a collision-limit estimate on PBE0-D3(BJ) run on gas-phase reaction Cu(NEtMe) → Cu + NEtMe (remark: not checked against measurements) finished: upper bound on log10(k∞/s⁻¹) at 200 °C = -2.5, upper bound on log10(k∞/s⁻¹) at 300 °C = 0.8, upper bound on log10(k∞/s⁻¹) at 400 °C = 3.1
a collision-limit estimate on CCSD(T)//PBE0-D3(BJ) run on gas-phase reaction Ge(NMe2)4 → Ge(NMe2)3 + NMe2 (remark: not checked against measurements) finished: upper bound on log10(k∞/s⁻¹) at 200 °C = -13.9, upper bound on log10(k∞/s⁻¹) at 300 °C = -7.8, upper bound on log10(k∞/s⁻¹) at 400 °C = -3.6
a collision-limit estimate on r²SCAN-D4//PBE0-D3(BJ) run on the gas-phase reaction WF5 → WF4 + F (remark: not checked against measurements) finished: upper bound on log10(k∞/s⁻¹) at 200 °C = -35.8, upper bound on log10(k∞/s⁻¹) at 300 °C = -26.7, upper bound on log10(k∞/s⁻¹) at 400 °C = -20.3
a collision-limit estimate on CCSD(T)//PBE0-D3(BJ) run on the gas-phase reaction Al(NEt2)3 → Al(NEt2)2 + NEt2 (remark: not checked against measurements) finished: upper bound on log10(k∞/s⁻¹) at 200 °C = -21.7, upper bound on log10(k∞/s⁻¹) at 300 °C = -14.3, upper bound on log10(k∞/s⁻¹) at 400 °C = -9.1
a collision-limit estimate on r²SCAN-D4//PBE0-D3(BJ) run on gas-phase reaction BiH2(SiH3) → BiH2 + SiH3 (remark: not checked against measurements) finished: upper bound on log10(k∞/s⁻¹) at 200 °C = -5.1, upper bound on log10(k∞/s⁻¹) at 300 °C = -1.2, upper bound on log10(k∞/s⁻¹) at 400 °C = 1.5
a collision-limit estimate on r²SCAN-D4//PBE0-D3(BJ) run on the gas-phase reaction TeH(NMe2) → TeH + NMe2 (remark: not checked against measurements; spin-orbit coupling is treated only roughly) finished: upper bound on log10(k∞/s⁻¹) at 200 °C = 2.2, upper bound on log10(k∞/s⁻¹) at 300 °C = 4.9, upper bound on log10(k∞/s⁻¹) at 400 °C = 6.8
a collision-limit estimate on r²SCAN-D4//PBE0-D3(BJ) run on gas-phase reaction AsCl2(NCO) → AsCl2 + NCO (remark: not checked against measurements) finished: upper bound on log10(k∞/s⁻¹) at 200 °C = -15.3, upper bound on log10(k∞/s⁻¹) at 300 °C = -9.4, upper bound on log10(k∞/s⁻¹) at 400 °C = -5.3
a collision-limit estimate on ωB97M-V//PBE0-D3(BJ) run on gas-phase reaction ZnMe(nPr) → ZnMe + nPr (remark: not checked against measurements) finished: upper bound on log10(k∞/s⁻¹) at 200 °C = -13.0, upper bound on log10(k∞/s⁻¹) at 300 °C = -7.5, upper bound on log10(k∞/s⁻¹) at 400 °C = -3.6
a collision-limit estimate on CCSD(T)//PBE0-D3(BJ) run on gas-phase reaction Mo(OMe)4 → Mo(OMe)3 + OMe (remark: not checked against measurements; a ground state's spin is unsure) finished: upper bound on log10(k∞/s⁻¹) at 200 °C = -15.3, upper bound on log10(k∞/s⁻¹) at 300 °C = -9.2, upper bound on log10(k∞/s⁻¹) at 400 °C = -4.9
a collision-limit estimate on r²SCAN-D4//PBE0-D3(BJ) run on gas-phase reaction SiF(OH)3 → SiF(OH)2 + OH (remark: not checked against measurements) finished: upper bound on log10(k∞/s⁻¹) at 200 °C = -42.1, upper bound on log10(k∞/s⁻¹) at 300 °C = -31.5, upper bound on log10(k∞/s⁻¹) at 400 °C = -24.1
a collision-limit estimate on r²SCAN-D4//PBE0-D3(BJ) run on gas-phase reaction SiCl3(OH) → SiCl2(OH) + Cl (remark: not checked against measurements) finished: upper bound on log10(k∞/s⁻¹) at 200 °C = -32.6, upper bound on log10(k∞/s⁻¹) at 300 °C = -23.9, upper bound on log10(k∞/s⁻¹) at 400 °C = -17.7
a collision-limit estimate on r²SCAN-D4//PBE0-D3(BJ) run on gas-phase reaction Mo(CO)5(NCMe) → Mo(CO)5 + MeCN, NCMe: acetonitrile (remark: not checked against measurements) finished: upper bound on log10(k∞/s⁻¹) at 200 °C = 3.9, upper bound on log10(k∞/s⁻¹) at 300 °C = 6.4, upper bound on log10(k∞/s⁻¹) at 400 °C = 8.2
a collision-limit estimate on ωB97M(2)//PBE0-D3(BJ) run on gas-phase reaction SbF3 → SbF2 + F (remark: not checked against measurements) finished: upper bound on log10(k∞/s⁻¹) at 200 °C = -36.2, upper bound on log10(k∞/s⁻¹) at 300 °C = -26.9, upper bound on log10(k∞/s⁻¹) at 400 °C = -20.4
a collision-limit estimate on r²SCAN-D4//PBE0-D3(BJ) run on the gas-phase reaction NiCl2(tmeda) → NiCl(tmeda) + Cl, tmeda: tetramethylethylenediamine (remark: not checked against measurements) finished: upper bound on log10(k∞/s⁻¹) at 200 °C = -23.6, upper bound on log10(k∞/s⁻¹) at 300 °C = -16.5, upper bound on log10(k∞/s⁻¹) at 400 °C = -11.5
a collision-limit estimate on PBE0-D3(BJ) run on gas-phase reaction CoCp(CO)(NH3) → CoCp(CO) + NH3 (remark: not checked against measurements; a ground state's spin is unsure) finished: upper bound on log10(k∞/s⁻¹) at 200 °C = 10.8, upper bound on log10(k∞/s⁻¹) at 300 °C = 11.7, upper bound on log10(k∞/s⁻¹) at 400 °C = 12.4
a collision-limit estimate on ωB97M(2)//PBE0-D3(BJ) run on gas-phase reaction AsMe2(NMe2) → AsMe2 + NMe2 (remark: not checked against measurements) finished: upper bound on log10(k∞/s⁻¹) at 200 °C = -8.0, upper bound on log10(k∞/s⁻¹) at 300 °C = -3.2, upper bound on log10(k∞/s⁻¹) at 400 °C = 0.1
a collision-limit estimate on ωB97M-V//PBE0-D3(BJ) run on gas-phase reaction AlCl3(CO) → AlCl3 + CO (remark: not checked against measurements; at the collision or kT/h limit) finished: upper bound on log10(k∞/s⁻¹) at 400 °C = 13.1
a collision-limit estimate on CCSD(T)//PBE0-D3(BJ) run on gas-phase reaction ZrI(OMe)3 → ZrI(OMe)2 + OMe (remark: not checked against measurements) finished: upper bound on log10(k∞/s⁻¹) at 200 °C = -33.7, upper bound on log10(k∞/s⁻¹) at 300 °C = -24.4, upper bound on log10(k∞/s⁻¹) at 400 °C = -17.9
a collision-limit estimate on CCSD(T)//PBE0-D3(BJ) run on gas-phase reaction LaCl3 → LaCl2 + Cl (remark: not checked against measurements) finished: upper bound on log10(k∞/s⁻¹) at 200 °C = -39.5, upper bound on log10(k∞/s⁻¹) at 300 °C = -29.7, upper bound on log10(k∞/s⁻¹) at 400 °C = -22.8
a collision-limit estimate on r²SCAN-D4//PBE0-D3(BJ) run on gas-phase reaction SbH2(iPr) → SbH2 + iPr (remark: not checked against measurements) finished: upper bound on log10(k∞/s⁻¹) at 200 °C = -1.8, upper bound on log10(k∞/s⁻¹) at 300 °C = 1.7, upper bound on log10(k∞/s⁻¹) at 400 °C = 4.2
a collision-limit estimate on PBE0-D3(BJ) run on gas-phase reaction [Ca(NH2)2]2 → 2 Ca(NH2)2 (remark: not checked against measurements) finished: upper bound on log10(k∞/s⁻¹) at 200 °C = -12.0, upper bound on log10(k∞/s⁻¹) at 300 °C = -6.4, upper bound on log10(k∞/s⁻¹) at 400 °C = -2.5
a collision-limit estimate on r²SCAN-D4//PBE0-D3(BJ) run on gas-phase reaction Sn(SH)4 → Sn(SH)3 + SH (remark: not checked against measurements) finished: upper bound on log10(k∞/s⁻¹) at 200 °C = -11.4, upper bound on log10(k∞/s⁻¹) at 300 °C = -6.3, upper bound on log10(k∞/s⁻¹) at 400 °C = -2.7
a collision-limit estimate on ωB97M-V//PBE0-D3(BJ) run on gas-phase reaction ZnCp2 → ZnCp + Cp (remark: not checked against measurements) finished: upper bound on log10(k∞/s⁻¹) at 200 °C = -8.6, upper bound on log10(k∞/s⁻¹) at 300 °C = -3.8, upper bound on log10(k∞/s⁻¹) at 400 °C = -0.5
a collision-limit estimate on PBE0-D3(BJ) run on gas-phase reaction ZnH → Zn + H (remark: not checked against measurements) finished: upper bound on log10(k∞/s⁻¹) at 200 °C = 4.1, upper bound on log10(k∞/s⁻¹) at 300 °C = 5.9, upper bound on log10(k∞/s⁻¹) at 400 °C = 7.2